Q: What does WC give for PdPtS2 (I4122) (remark: doubtful: it includes the strain energy of another functional's geometry)?
A: The mixing enthalpy with respect to P42/mmc PtS and P42/mmc PdS is -0.740 meV/atom.

Q: What does HSE give for Pd3PtS4 (Fmmm) (remark: doubtful: it includes the strain energy of another functional's geometry)?
A: The mixing enthalpy with respect to P42/mmc PtS and P42/mmc PdS is -0.188 meV/atom.